Relaxed structures from a DFT study of a free-standing 1.18 nm thick (111) film of Mo (Im-3m); 13 atomic layers, with 5.8 F atoms/nm² adsorbed in an ordered layer on the top face

They can include metastable forms, forms that only their symmetry keeps from distorting, and reference structures, such as a clean host or a free molecule. Many lattices were held, and may come from another functional.

A film (1 F and 13 Mo atoms), relaxed in PBEsol:
14
Lattice="4.4605 0 0 2.2303 3.8629 0 0 0 25.9" pbc="T T F"
Mo 4.402 0.023 7.815
Mo 4.403 2.6 8.531
Mo 2.175 1.313 9.221
Mo 4.403 0.025 10.246
Mo 4.403 2.602 11.107
Mo 2.17 1.314 12.031
Mo 4.402 0.028 12.934
Mo 4.405 2.606 13.857
Mo 2.184 1.324 14.736
Mo 4.406 0.033 15.658
Mo 4.394 2.602 16.528
Mo 2.183 1.325 17.396
Mo 4.472 0.072 18.119
F 1.4 0.87 19.404

A film (1 F and 13 Mo atoms), relaxed in PBEsol:
14
Lattice="4.4605 0 0 2.2303 3.8629 0 0 0 25.9" pbc="T T F"
Mo 6.533 3.773 7.714
Mo 4.303 2.485 8.43
Mo 2.072 1.198 9.14
Mo 6.533 3.773 10.139
Mo 4.302 2.485 11.021
Mo 2.072 1.197 11.916
Mo 6.532 3.772 12.856
Mo 4.302 2.484 13.75
Mo 2.071 1.197 14.643
Mo 6.532 3.772 15.486
Mo 4.301 2.484 16.441
Mo 2.071 1.196 17.244
Mo 6.53 3.769 18.083
F 6.517 3.751 19.941

A film (1 F and 13 Mo atoms), relaxed in PBEsol:
14
Lattice="4.4605 0 0 2.2303 3.8629 0 0 0 25.9" pbc="T T F"
Mo 0.104 0.037 7.751
Mo 4.565 2.611 8.467
Mo 2.334 1.321 9.156
Mo 0.104 0.036 10.182
Mo 4.565 2.611 11.042
Mo 2.334 1.327 11.965
Mo 0.104 0.038 12.868
Mo 4.565 2.608 13.79
Mo 2.334 1.31 14.668
Mo 0.104 0.031 15.591
Mo 4.565 2.619 16.461
Mo 2.334 1.308 17.329
Mo 2.334 3.816 18.051
F 2.334 2.213 19.335

A film (1 F and 13 Mo atoms), relaxed in r2SCAN:
14
Lattice="4.4605 0 0 2.2303 3.8629 0 0 0 25.9" pbc="T T F"
Mo 0.104 0.033 7.656
Mo 4.565 2.612 8.386
Mo 2.334 1.322 9.098
Mo 0.104 0.037 10.117
Mo 4.565 2.611 11.001
Mo 2.334 1.326 11.95
Mo 0.104 0.038 12.86
Mo 4.565 2.61 13.798
Mo 2.334 1.313 14.689
Mo 0.104 0.034 15.641
Mo 4.565 2.623 16.508
Mo 2.334 1.316 17.396
Mo 2.334 3.819 18.133
F 2.334 2.19 19.426
